Simulation summary

Q: What does vdW-DF3-opt2 give for the (010) surface of BaPtBi3 (Pmn21) (6.5 Å film) (remark: doubtful: it includes the strain energy of another functional's geometry)?
A: The surface energy is 0.42 J/m2.

Q: What does r2SCAN give for Ti substituting for Si (site 3 of 3) in open-framework Si (Si24) (Cmcm) (1 in 36)?
A: The calculated widest gap near the Fermi level is 0.634 eV and the calculated gap between filled and empty levels is 0.634 eV.
As measured, undoped Si (orthorhombic o-Si24 (CAS zeolite type), Cmcm) has a band gap of 1.3 eV (quasidirect, approximate).

Q: What does PBEsol+DMFT give for CoCuInBi (Pmn21)?
A: The largest lasting moment of a d shell in the paramagnet is 0.409 μB, the largest instantaneous moment of a d shell is 1.440 μB and the mass enhancement of the quasiparticles is 1.579.

Task: estimate the r2SCAN result for the (10-10) surface of Hf4In2BN (P-3m1) (11.5 Å film).
Answer: mean distance to the nearest neighbour 2.445 Å, distance between the film's outermost nuclei 10.46 Å and shortest distance between two atoms 2.151 Å

Q: What does r²SCAN0 give for MgHg3Te4 (Pmn21)?
A: The calculated widest gap near the Fermi level is 1.684 eV and the calculated gap between filled and empty levels is 1.684 eV.

Q: What does rVV10 give for neutral V(S) (next to 3 Ga) in ordered In0.375Ga0.625Se0.75S0.25 (Pm) (pure-element reservoirs, 32-atom supercell) (remark: doubtful: the cell, or its vacuum, may be too small for this result)?
A: The formation energy is 2.72 eV.

Q: What does HSE06 give for the (100) facet of Ba2Sr2P2O (I4/mmm) (film 12.1 angstroms in thickness)?
A: The calculated smallest direct gap is 0.382 eV.

Task: estimate the PBEsol result for the (110) surface of InMnI3 (C2/m) (8.5 Å film) (remark: not the ground state).
Answer: surface energy 0.09 J/m2